Computed values

* titanium orthosilicate (TiSiO4) [I4_1md, No. 109]: HSE06 (remark: doubtful: it includes the strain energy of another functional's geometry) energy of mixing ΔE_mix (reference states: TiO2 and SiO2, both in space group P42/mnm) 82.94 meV atom⁻¹